Simulation summary

[r2SCAN meta-GGA] Ca47Sc2Al17 (P1, no. 1), species: N2: energy given off on taking up N2 = 7.06 eV per molecule, mass that the first step takes up as N2 = 1.9 %